Simulation summary

PBEsol+DMFT at 600 K with a fixed double counting, paramagnetic run on BaFeCo8Si4 [No. 140], double counting: fixed, bands: pbesol, kelvin: 600 finished: paramagnet's gap by DMFT = 0.0 eV, mass enhancement by DMFT = 1.76, electronic heat capacity coefficient γ by DMFT, per formula unit = 110.5 mJ/(mol K²), paramagnet's largest lasting local moment along one axis by DMFT = 0.79 μB, largest instantaneous local moment along one axis by DMFT = 1.91 μB